Within AM05, CoNi [No. 221] is found to have a calculated bandgap energy of 0.00 eV.